First-principles data

- BaTa2Se6 (P-31m): SevenNet-l3i5 (machine-learned potential) bulk modulus 33 GPa
- LaSnSbS6 (P312): GGA-PBEsol bulk modulus 63 GPa
- LaPdPb2Si (I4mm): GGA-PBEsol bulk modulus 77 GPa
- Zr4GaZnC2 (P-6m2): PET-OMAD-S (machine-learned potential) bulk modulus 113 GPa
- ordered In0.4Al0.6P (I-4m2): PET-MAD-S 1.6 (machine-learned potential) bulk modulus 74 GPa
- Zn4SeTe3 (Pmm2): GGA-PBEsol bulk modulus 53 GPa
- ordered BaLuAgSe0.5S2.5 (Cm): GGA-PBEsol bulk modulus 63 GPa
- Nb4ZnGeC2 (P-6m2): PET-OMat-S (machine-learned potential) bulk modulus 163 GPa
- Ti2NbAl5 (Pmmm): GGA-PBEsol bulk modulus 124 GPa
- RbLi2InBr6 (R-3): PET-MAD-S 1.6 (machine-learned potential) bulk modulus 14 GPa
- Ir3Al5 (P2/m): PET-MAD-S 1.6 (machine-learned potential) bulk modulus 129 GPa
- Gd3CsNa2S6 (C2/m): GGA-PBEsol bulk modulus 44 GPa
- Sr2Co2GaGe (P4mm): GGA-PBEsol bulk modulus 28 GPa
- ScRh2NiB (P4/mmm): GGA-PBEsol bulk modulus 207 GPa
- Al6P2AsSb3 (P3m1): PET-OMat-S (machine-learned potential) bulk modulus 59 GPa
- In3P2As (C222): PET-OMAD-S+D3(BJ) (machine-learned potential) bulk modulus 66 GPa